CH2C(CH)OH adsorbed on Ru(0001) was studied in optB88-vdW//rev-vdW-DF2 (remark: the same calculation in rev-vdW-DF2 missed its lab check), where its formation energy (against CH4(g), H2O(g) and H2(g)) equals 2.57 eV.

Within r2SCAN, scandium on Al sites in the Al3Sc(111) / N-terminated TiN(111) coincidence interface (interface area per antisite atom 0.87 nm², commensurate at 1:4 surface cells, 0° twist, TiN strains -3.4% / -3.4%) (remark: this method missed its lab check; an idealized interface, with no sites tried inside the TiN; the conductor would break within itself first) is found to have a Rice-Wang change in the work of separation per antisite atom (negative if embrittling) (antisite atom on the TiN fracture surface) of -3.27 eV and a change in the work of separation per area (antisite atom on the TiN fracture surface) of -0.60 J/m².

The reaction Si-N + H2S → Si-SH + H-N of one molecule with one Si-N bond in hydrogenated amorphous silicon carbonitride (a-SiCN:H, 39 at.% H, Si36N22C28H54 cell) (Si–N scission at a site chosen as representative, 1.81 Å bond, target Si bound to 1 H, 1 N and 2 C, leaving-group N shared by 3 Si with its other bonds at 109° and 123° to the cleaved one) was studied in r²SCAN+rVV10 (remark: barely checked against measurements; the glass is a bond-switching model; probably about 0.2 eV too low, to judge by coupled cluster on molecules; includes a lasting rearrangement of the glass), where its transition-state energy (relative to the free gas and the empty glass) equals 1.21 eV.

diffusion of the interstitial O along the (211) twin boundary in C11b WSi2 was studied in RPBE (remark: not checked against measurements), where its segregation energy from the same defect in bulk WSi2 (negative if bound) equals -2.12 eV.

Within transition-state theory on optB88-vdW//r²SCAN+rVV10, RuO4 adsorbed on native oxide of molybdenum, modeled as amorphous MoO3 with 4.1 OH per nm² (slab cell with a surface area of 1.46 nm²) (remark: not checked against measurements; one patch of a glass that a learned potential made) is found to have a Arrhenius activation energy of molecular desorption (250 °C) of 0.43 eV, a log10 of the rate constant of molecular desorption in s⁻¹ (150 °C) of 10.5, a log10 of the rate constant of molecular desorption in s⁻¹ (250 °C) of 11.5, a log10 of the rate constant of molecular desorption in s⁻¹ (350 °C) of 12.1 and a log10 of the rate constant of molecular desorption in s⁻¹ (450 °C) of 12.6.

Within transition-state theory on ωB97M-V//r²SCAN+rVV10, the reaction Ru(tmm)(CO)3 → Ru(tmm)(CO)2* + CO (Ru(tmm)(CO)3 = tricarbonyl(trimethylenemethane)ruthenium) at a full inhibitor layer of (dimethylamino)trimethylsilane (bound by SiMe3(NMe2) + H* → SiC3H9* + C2H7N; 2.0 per nm²), less one molecule per cell, on β-Si3N4(0001) with mixed OH/NH termination (6.0 and 6.0 groups per nm², respectively) (lateral cell area 1.50 nm², under 10 Pa of gas) (remark: not checked against measurements; an unconfirmed saddle; the slab has a lower form; with estimated vibrations) is found to have a log10 of the net rate per site in s⁻¹, ignoring competing reactions (150 °C) of -11.0, a log10 of the net rate per site in s⁻¹, ignoring competing reactions (250 °C) of -9.0 and a log10 of the net rate per site in s⁻¹, ignoring competing reactions (350 °C) of -7.5.

near-interface trivalent silicon (two Si back bonds, one O back bond), HfO2/SiO2 bilayer on Si(001) (0.6 Å into the Si from interface 1, the upper (001) face of Si against SiO2, total charge 0, reaction: Si-H + H′2 → Si-H′ + HH′) was studied in HISS + transition-state theory with a kT/h prefactor (remark: one path at one site in one model; more than one step, with one saddle converged; the same calculation in HSE06 missed its lab check), where its log10 of the zero-point-corrected forward rate per second (at 125 °C) equals -11.5, its log10 of the zero-point-corrected forward rate per second (at 400 °C) equals -1.3, its log10 of the zero-point-corrected reverse rate per second (at 125 °C) equals -17.6 and its log10 of the zero-point-corrected reverse rate per second (at 400 °C) equals -4.9.

Within HSE06//r²SCAN+rVV10, the reaction 1/2 Cl2(g) → Cl(surface) on Si(111) terminated with 1 ML Cl (one per top Si atom) and carrying an extra 3.5 Cl/nm² (A = 1.15 nm² per surface cell) (remark: r2SCAN+rVV10 missed its lab check on metals; a rebuilt layer, which a real surface needn't reach) is found to have a mean reaction energy (from zero up to this coverage) of -0.57 eV and a mean reaction energy (from 1.7 per nm² up to this coverage) of -0.97 eV.